DFT results

| Compound | Symmetry | Case | Theory | net spin moment [μB per atom] |
|---|---|---|---|---|
| rhombohedral GdAlO3 | R-3c, #167 | uniaxial strain ∥ [1-100]: +1% | DFT-PBE | 1.40 |
| NiBiSbTe4 | - | sheet | MS2 | 0.28 |